Calculated properties

Mo2 Re1 S8 W1, two-dimensional structure, biaxial strain ε$_{∥}$ = +2.4%; PET-OMAD-S (machine-learned potential); energy difference ΔE with respect to the unstrained lattice 15.01 meV/atom; mean in-plane stress (σ$_{xx}$ + σ$_{yy}$)/2 (negative in compression) 3.424 N/m
HfSnO4 (space group Cmmm), +1.6% biaxial strain in the (001) plane; CHGNet 0.3.0+D3(BJ) (machine-learned potential); mean atomic volume 12.7 Å3/atom